{"compound": "Na₄Cd₃(CO₃)₄(OH)₂", "space_group": "P2₁/c, #14", "method": "r²SCAN+rVV10 shifted to the HSE06 gap", "refractive index at long wavelengths": 1.65, "electronic permittivity": 2.72, "refractive index at 589 nm": 1.67, "birefringence at long wavelengths": 0.088, "birefringence at 589 nm": 0.093, "Abbe number": 56}
{"compound": "Cs2TiBr4F2", "space_group": "C2/m", "method": "r²SCAN+rVV10 shifted to the HSE06 gap", "refractive index at long wavelengths": 1.88, "electronic permittivity": 3.52, "refractive index at 589 nm": 1.97, "birefringence at long wavelengths": 0.224, "birefringence at 589 nm": 0.324, "Abbe number": 9.6}
{"compound": "Ca2OsO6", "space_group": "P42/mnm", "method": "r²SCAN shifted to the HSE06 gap", "refractive index at long wavelengths": 2.46, "electronic permittivity": 6.03, "refractive index at 589 nm": 2.85, "birefringence at long wavelengths": 0.060, "birefringence at 589 nm": 0.178, "onset of direct absorption at 1 per μm [eV]": 2.32}
{"compound": "C₈H₁₂CoN₂O₄S", "space_group": "Pmc2₁, #26", "method": "r²SCAN+rVV10 shifted to the HSE06 gap", "refractive index at long wavelengths": 1.63, "electronic permittivity": 2.66, "refractive index at 589 nm": 1.65, "birefringence at long wavelengths": 0.073, "birefringence at 589 nm": 0.077, "Abbe number": 61}
{"compound": "Ba₃SrBiO₆", "space_group": "R3̄, #148", "method": "r²SCAN shifted to the HSE06 gap", "refractive index at long wavelengths": 2.07, "electronic permittivity": 4.30, "refractive index at 589 nm": 2.09, "birefringence at long wavelengths": 0.029, "birefringence at 589 nm": 0.066, "onset of direct absorption at 1 per μm [eV]": 1.77}
{"compound": "AuInS2", "space_group": "P2/c", "method": "r²SCAN shifted to the HSE06 gap", "refractive index at long wavelengths": 2.74, "electronic permittivity": 7.50, "refractive index at 589 nm": 3.05, "birefringence at long wavelengths": 0.304, "birefringence at 589 nm": 0.370, "onset of direct absorption at 1 per μm [eV]": 2.04}
{"compound": "PuO(AsO₄)", "space_group": "C2/c, #15", "method": "r²SCAN shifted to the HSE06 gap", "refractive index at long wavelengths": 1.99, "electronic permittivity": 3.95, "refractive index at 589 nm": 2.06, "birefringence at long wavelengths": 0.223, "birefringence at 589 nm": 0.257, "Abbe number": 16}
{"compound": "ordered Hg₀.₅Zn₀.₅Te", "space_group": "Pmn2₁, #31", "method": "r²SCAN+rVV10 shifted to the HSE06 gap", "refractive index at long wavelengths": 3.08, "electronic permittivity": 9.51, "refractive index at 589 nm": 3.58, "birefringence at long wavelengths": 0.049, "birefringence at 589 nm": 0.123, "onset of direct absorption at 1 per μm [eV]": 1.06}
{"compound": "Ag₃PSe₄", "space_group": "P4̄3n, #218", "method": "r²SCAN shifted to the HSE06 gap", "refractive index at long wavelengths": 2.81, "electronic permittivity": 7.88, "refractive index at 589 nm": 3.25, "onset of direct absorption at 1 per μm [eV]": 1.92, "theoretical onset above band gap [eV]": 0.98, "onset of direct absorption at 10 per μm [eV]": 2.71}
{"compound": "SiO2", "space_group": "I4/mmm", "experiment": "SiO2 (phase not stated): size of the birefringence = 0.009; SiO2 (quartz, P3121): refractive index = 1.544 (optical frequencies); SiO2 (α-quartz, P3121): electronic permittivity = 2.4", "method": "r²SCAN shifted to the HSE06 gap", "refractive index at long wavelengths": 1.38, "electronic permittivity": 1.89, "refractive index at 589 nm": 1.38, "birefringence at long wavelengths": 0.000, "birefringence at 589 nm": 0.000, "Abbe number": 87}
{"compound": "C14H13CuN3OS", "space_group": "P-1", "method": "r²SCAN+rVV10 shifted to the HSE06 gap", "refractive index at long wavelengths": 1.88, "electronic permittivity": 3.53, "refractive index at 589 nm": 1.95, "birefringence at long wavelengths": 0.469, "birefringence at 589 nm": 0.536, "Abbe number": 16}
{"compound": "PdPuCl6", "space_group": "C2/m", "method": "r²SCAN+rVV10 shifted to the HSE06 gap", "refractive index at long wavelengths": 2.20, "electronic permittivity": 4.83, "refractive index at 589 nm": 3.08, "birefringence at long wavelengths": 0.480, "birefringence at 589 nm": 2.266, "onset of direct absorption at 1 per μm [eV]": 2.00}
{"compound": "Sr₃MnTi₂O₉", "space_group": "P3̄m1, #164", "method": "r²SCAN+U shifted to the HSE06 gap", "refractive index at long wavelengths": 2.28, "electronic permittivity": 5.20, "refractive index at 589 nm": 2.39, "birefringence at long wavelengths": 0.002, "birefringence at 589 nm": 0.003, "Abbe number": 16}
{"compound": "K₃LiNiO₄", "space_group": "C2/c, #15", "method": "r²SCAN+U shifted to the HSE06 gap", "refractive index at long wavelengths": 2.17, "electronic permittivity": 4.70, "refractive index at 589 nm": 1.53, "birefringence at long wavelengths": 0.517, "birefringence at 589 nm": 0.687, "onset of direct absorption at 1 per μm [eV]": 1.50}
{"compound": "Ca₄Bi₂S", "space_group": "I4/mmm, #139", "method": "r²SCAN shifted to the HSE06 gap + spin-orbit coupling", "refractive index at long wavelengths": 3.29, "electronic permittivity": 10.8, "refractive index at 589 nm": 3.61, "birefringence at long wavelengths": 0.265, "birefringence at 589 nm": 0.166, "onset of direct absorption at 1 per μm [eV]": 0.84}
{"compound": "C₁₀H₁₀N₄PtS₄", "space_group": "P1̄, #2", "method": "r²SCAN+rVV10 shifted to the HSE06 gap", "refractive index at long wavelengths": 2.36, "electronic permittivity": 5.57, "refractive index at 589 nm": 1.97, "birefringence at long wavelengths": 0.534, "birefringence at 589 nm": 1.683, "onset of direct absorption at 1 per μm [eV]": 0.91}